Task: estimate the SevenNet-l3i5 (machine-learned potential) result for Sr$_6$ZnGa (space group Cmmm).
Answer: formation energy per atom -0.13 eV atom⁻¹

Task: estimate the GGA-PBEsol result for vacancy-ordered double perovskite Cs$_2$PtBr$_6$.
Answer: G$_{VRH}$ 6.51 GPa, Young's modulus (Voigt–Reuss–Hill average) 16.33 GPa, elastic tensor component C$_{11}$ 17.56 GPa, elastic tensor component C$_{12}$ 7.85 GPa and elastic tensor component C$_{44}$ 7.92 GPa

Q: What does DFT-LDA give for CsCl-type TiAu (pressure: 7.5 GPa) (remark: doubtful)?
A: The net spin moment is 0.00 μ_B/atom.

Q: What does PET-OMAD-S (machine-learned potential) give for Rb$_2$InH$_5$ (space group P4/mmm) (remark: without LO-TO splitting)?
A: The top zone-centre optical mode is 1326 cm-1.

Task: estimate the r²SCAN+D3(BJ) result for Se2I (space group C2/m).
Answer: formation energy per atom -0.08 eV atom⁻¹

Task: estimate the r²SCAN result for In$_3$AlAs$_2$Sb$_2$ (space group Pmm2).
Answer: G$_{VRH}$ 27.68 GPa, Young's modulus (Voigt–Reuss–Hill average) 70.79 GPa, polycrystalline Poisson's ratio ν (Hill average) 0.279, Vickers hardness H$_V$ from an empirical formula 4.180 GPa and polycrystalline longitudinal sound velocity 4.145 km/s

Task: estimate the GGA-PBEsol result for Cd$_2$Hg$_2$SeTe$_3$ (space group Cm).
Answer: formation energy per atom -0.26 eV atom⁻¹

Task: estimate the r²SCAN result for HgCd$_4$SSe$_4$ (space group R3m).
Answer: average electron effective mass 0.06 m0